| compound | space group | system | method | remark | top optical phonon [cm⁻¹] |
|---|---|---|---|---|---|
| BeMn₂O₃ | Imm2 | fixed BeZn₂O₃ cell | DFT (r2SCAN) | without LO-TO splitting | 841 |
| Al₅InP₆ | C222 | - | DFT (PBEsol) | without LO-TO splitting | 442 |
| Cu3Au-type MnNi₃ | - | -2% uniaxial strain parallel to [001] | PET-OMat-S (machine-learned potential) | without LO-TO splitting | 293 |
| B₂Ba₂CaO₆ | R3̄m | - | DFT (PBEsol) | without LO-TO splitting | 1214 |
| ScZnNiIn | F-43m | - | DFT (LDA) | without LO-TO splitting | 247 |
| AsIn₆PS₄ | C2/m | - | DFT (PBEsol) | without LO-TO splitting | 244 |
| GeLaPd₂Si | I4mm | - | hybrid DFT (HSE06) | without LO-TO splitting | 319 |
| ordered MgScMo₀.₅W₀.₅O₄ | C2/m | - | DFT (PBEsol) | not the ground state; without LO-TO splitting | 661 |